Simulation summary

Co(CH₂CHCH)(CO)₃ on Co/Si-terminated CoSi(100) was studied in rev-vdW-DF2, where its shortest bond from adsorbate Co to surface Co equals 2.55 Å, its shortest bond from adsorbate Co to surface Si equals 2.71 Å, its shortest bond from adsorbate C to surface Si equals 1.86 Å, its shortest bond from adsorbate C to surface Co equals 1.85 Å, its shortest bond from adsorbate O to surface Co equals 2.15 Å and its longest Co-C bond length within the adsorbate equals 2.15 Å.
CoH(PF₃)₂ adsorbed on the Co(0001) surface was studied in rev-vdW-DF2 (remark: some starts fell apart, so it may be short-lived), where its shortest bond from adsorbate Co to surface Co equals 2.29 Å, its shortest bond from adsorbate H to surface Co equals 1.79 Å, its longest Co-P bond length within the adsorbate equals 2.08 Å, its longest F-P bond length within the adsorbate equals 1.60 Å and its Co-H bond length within the adsorbate equals 1.76 Å.
Within rev-vdW-DF2, Co(PF₂)(PF₃) on Al/Co-terminated CoAl(110) (remark: some starts fell apart, so it may be short-lived) is found to have a shortest bond from adsorbate Co to surface Co of 2.22 Å, a shortest bond from adsorbate Co to surface Al of 2.48 Å, a shortest bond from adsorbate P to surface Co of 2.10 Å, a longest Co-P bond length within the adsorbate of 2.05 Å and a longest F-P bond length within the adsorbate of 1.61 Å.